Simulation summary

We ran r²SCAN on Ga₂Zn₆SrBa₅ (P1) (dopant pair: middle) and found that its density of states within about 0.4 eV of the Fermi level is 0.774 states/eV per atom and its interaction energy of the pair (negative for attraction) is 0.000 eV.
When the (10-10) surface of MnTi₆P₂ (P-62m) (film thickness 17.6 Å) is calculated with PBEsol+DMFT, the computed band gap is 0.00 eV.